Calculated properties

With DFT-r2SCAN, we obtain for MnFeIr₄Ga₈ (space group C2/m, monoclinic) (remark: doubtful: the reference from which the result counts may be unsound) a mixing energy relative to MnIr₂Ga₄ and FeIr₂Ga₄ in the R-3m structure of 0.877 meV/atom.